[SevenNet-0 (machine-learned potential)] lanthanum orthoantimonate (LaSbO4) [C2/c]: lowest optical phonon at the zone centre (negative if imaginary) = 90.21 cm⁻¹
[SevenNet-l3i5 (machine-learned potential)] Ca2Au6Sb [P-3m1]: lowest optical phonon at the zone centre (negative if imaginary) = 26.74 cm⁻¹
[DFT-PBEsol] V3W3N4 [P4mm]: lowest optical phonon at the zone centre (negative if imaginary) = 80.31 cm⁻¹
[DFT-PBEsol] Zn2GaPN4 [I-4]: lowest optical phonon at the zone centre (negative if imaginary) = 169.1 cm⁻¹
[DFT-PBEsol] Nb6Ru7 [R-3m]: lowest optical phonon at the zone centre (negative if imaginary) = -48.34 cm⁻¹
[DFT-PBEsol] Ti2Ni3Cu3 [R32]: lowest optical phonon at the zone centre (negative if imaginary) = 80.75 cm⁻¹
[PET-OMAD-S (machine-learned potential)] RuRh3 [I4/mmm]: lowest optical phonon at the zone centre (negative if imaginary) = 138.7 cm⁻¹
[DFT-PBEsol] InGaNSb [Pmn21]: lowest optical phonon at the zone centre (negative if imaginary) = 42.47 cm⁻¹